Simulation summary

Task: estimate the PBEsol+D3(BJ) result for a phosphorus substitutional on sulfur in Sn2SSe3 (P3m1, trigonal) (1 in 4) (remark: doubtful).
Answer: net spin magnetisation per cell 0.091 μB and highest spin moment of any atom 0.040 μB